LiNiSi (Pnma), (012) surface, no spin | r2SCAN | electron work function 2.9 eV
PdTl (P63/mmc), (10-10) surface | r2SCAN | electron work function 3.8 eV
NaPd3H4 (Pbam), (021) surface | r2SCAN | electron work function 4.1 eV
monoclinic Ir$_2$Ni$_2$Os(112) surface (C2/m), spin-restricted | r2SCAN | electron work function 5.4 eV
rhombohedral Al$_3$Ca(01$\bar{1}$2) surface (R$\bar{3}$m) | r2SCAN | electron work function 3.4 eV
tetragonal CoNi$_4$(001) surface (I4/m) | r2SCAN | electron work function 4.8 eV
orthorhombic AgCu$_7$(111) surface (Pmmm) | r2SCAN | electron work function 4.5 eV
trigonal AlNb$_3$Ti$_2$(0001) surface (P$\bar{3}$m1) | r2SCAN | electron work function 4.3 eV
(310) Dy3PbB surface (Pm-3m, cubic) | r2SCAN | electron work function 3.1 eV
hexagonal ruthenium monoboride(10$\bar{1}$2) surface (P6$_3$/mmc) | r2SCAN | electron work function 4.9 eV
monoclinic N$_2$Ti$_5$(112) surface (C2/c) | r2SCAN | electron work function 4.1 eV
trigonal Co$_4$LuY(10$\bar{1}$2) surface (P$\bar{3}$m1) | r2SCAN | electron work function 3.0 eV
SrRu2Rh2B4 (P-4), (110) surface | r2SCAN | electron work function 2.7 eV
Nb3W (Pmma), (100) surface | r2SCAN | electron work function 4.6 eV
tetragonal Si$_3$Tc$_4$W(110) surface (I4/mcm) | r2SCAN | electron work function 4.8 eV
orthorhombic AsOsTa(210) surface (Pnma) | r2SCAN+rVV10 | electron work function 4.8 eV